Computed values

Formula  Symmetry  Case  Theory  Result
Mo1 N2 Ta1  P-3m1  -  SevenNet-0 (machine-learned potential)  ΔHf -0.7 eV atom⁻¹
Sc3Al2InN6  Cm  -  HSE06  computed electronic band gap 2.4 eV
CuI  P3m1  sheet, 3 layers  PBE+D3(BJ)  direction-averaged hole mass mh (harmonic mean) 0.510 m_0
Mo1 Se1 Te3 W1  P3m1  neutral Mo antisite on the W site (MoW), 24-atom cell  HSE06@PBE  computed maximum bandgap in the neighbourhood of the Fermi energy 1.098 eV; computed electronic gap between occupied and empty levels 1.098 eV
Fe2 Ni9 Pt1  Cmmm  Al incorporated on the Ni sublattice (AlNi) (site 4 of 4), 5.56% Al  PBEsol  a-axis lattice constant 5.017 Å; b 15.00 Å; unit cell dimension c 3.530 Å; average of the 12 shortest interatomic distances from the doping site 2.506 Å; relative change in volume per atom 0.873 %
In5P3As2  Cm  -  PET-MAD-S 1.6 (machine-learned potential)  polycrystalline shear modulus in the Voigt-Reuss-Hill approximation 27.51 GPa; E_Hill 71.73 GPa; ν (Hill average) 0.304; empirical Vickers hardness estimate 4.154 GPa; longitudinal wave velocity of the polycrystalline aggregate 4.389 km/s; polycrystalline transverse sound velocity 2.330 km/s
Se5 Te3 Ti2 Zr2  -  freestanding sheet  r2SCAN  work function Φ 5.1 eV
Ca1 Cd1 Ge1 P2  P6₃mc  (11-20) facet, 4.0 Å film  r2SCAN  ionization potential 4.5 eV
Cd1 K2 O6 Se2  R-3m  Bi incorporated on the Se sublattice (BiSe), 1 in 8  PBEsol  energy of substitution 2.2 eV
C2 Hf1 Ta1  R-3m  -  PBEsol  a-axis lattice constant 3.189 Å; unit cell dimension c 15.69 Å
Hg1 Pt3  Pm-3m  Au incorporated on the Hg sublattice (AuHg), 1 in 8  r2SCAN  D(E) averaged from about 0.4 eV below to about 0.4 eV above EF 0.851 states/eV per atom
B1 rubidium chloride  -  (001) facet, 13.1 Å film  vdW-DF-cx  ionization potential 5.8 eV